First-principles data

CaAl2SeTe3 [P1]; LDA; volume 29.7 Å³ per atom
CdSiN2 [I-42d], pressurized to 6 GPa; BLYP+D3(BJ); volume 11.6 Å³ per atom